First-principles data

| formula | space group | system | functional | electronic DOS in a window of about ±0.4 eV centered on the Fermi energy [states/eV per atom] |
|---|---|---|---|---|
| A15 Ta₃Au | - | substitutional vanadium on the Au site, 6.25% V | r²SCAN | 0.981 |
| RuBi₂O₆ | C2/m, No. 12 | substitutional Ge on the Bi site (8-fold site), 1 in 8 | HSE06 | 0.080 |
| AuNiSb | F-43m | neutral Sb vacancy, 24-atom cell | r²SCAN+SOC | 0.597 |
| BaZnIn | C2/m, No. 12 | neutral interstitial Zn, 24-atom cell | HSE06 | 0.493 |
| SrCa2YPt | P4/mmm | - | r²SCAN | 0.777 |
| Zr₃PtN | Cmcm, No. 63 | neutral Zr vacancy defect (14-fold site), 30-atom cell | HSE03 | 0.535 |
| TaRu₅Al₄ | P4/mmm, No. 123 | - | r²SCAN | 0.508 |
| Zr₃Ni₄Si₂ | P31m, No. 157 | neutral Ni on the Zr site, 27-atom cell | r²SCAN | 0.732 |
| Ca₃Pd₂Au₇ | C2/m, No. 12 | - | r²SCAN | 0.359 |
| K₃Sb₂ | C2/c, No. 15 | - | MS0 | 0.696 |
| Zr₃S | Cmcm, No. 63 | substitutional Br on the S site, 1 in 6 | LDA | 0.754 |
| TaW₂Mo | P4/mmm, No. 123 | substitutional Hf on the Ta site, 1 in 8 | vdW-DF2 | 0.462 |
| Zr₆TiBi₂ | P31m, No. 157 | - | SCAN | 0.774 |
| Ag₁₂GaSn₃ | P4/mmm, No. 123 | - | OFR2 | 0.308 |
| tin sesquisulfide | C2/m, No. 12 | - | rev-vdW-DF2 | 0.374 |
| ordered Si₀.₅Sn₀.₅ | Cm, No. 8 | substitutional Ga on the Sn site (next to 4 Si), 6.25% Ga | LDA | 0.121 |
| Cu3AsS4 | P-43m | neutral K interstitial, 32-atom cell | PBEsol | 0.388 |
| Zr3CuAl3Si2 | P31m | - | N12 | 0.407 |
| Mg₁₂Ag₂AlGa | Cmmm, No. 65 | - | TASK | 0.314 |
| HfWSi | Pnma, No. 62 | - | PBEsol | 0.396 |
| α-tantalum hemicarbide | - | substitutional Co on the Ta site, 1 in 18 | HSE06 | 0.226 |
| filled skutterudite Co₄SnSb₁₂ | - | substitutional Rh on the Co site, 1 in 8 | r²SCAN+rVV10 | 0.314 |
| Ca₃Pt₂Rh₂Ge₄ | Immm, No. 71 | neutral Ca vacancy defect (12-fold site), 33-atom cell | r²SCAN | 0.382 |
| Ba₂Pd₃In | R3̄m, No. 166 | neutral Pd on the In site, 24-atom cell | HSE06 | 0.345 |
| Sc₇WSi₁₆ | Cc, No. 9 | far pair | BEEF-vdW | 0.322 |
| YNi4Si | Cmmm | - | SG4 | 0.636 |
| LaYGeSe | R3m | - | PBEsol | 0.358 |
| HfTiInN | P3̄m1, No. 164 | neutral N vacancy defect (next to 6 Ti), 32-atom cell | PBEsol | 0.534 |
| CaAg₄Al₈Si | P4mm, No. 99 | neutral Si on the Ag site (site 2 of 4), 28-atom cell | SG4 | 0.298 |
| WCr₄ | I4/m, No. 87 | neutral interstitial O, 25-atom cell | HSEsol | 0.506 |
| Ca₂Pd₂Si | Fdd2, No. 43 | neutral Pd on the Ca site, 30-atom cell | PBEsol | 0.365 |
| Zr₄AuGa | P4/mcc, No. 124 | neutral Zr on the Au site, 24-atom cell | LDA | 1.197 |